PBEsol ΔSCF on r²SCAN+rVV10 geometries predicts that a surface Mg atom (bonded to 5 O, and to O of the adsorbate; 0.1 Å above the adsorbate-free surface's top heavy atom; one of 2 alike) beside reacted acetylacetone (enol) (split into C5H7O2 (on Mg) and H (on O)) on pristine MgO (100) facet (coverage 0.71 per nm²) (remark: its calibration, in a metal, may not carry over; other products may be lower) has a core-level Mg 2p3/2 binding energy (from the vacuum level of the adsorbate-free surface, calibrated to one measured line) of 53.54 eV.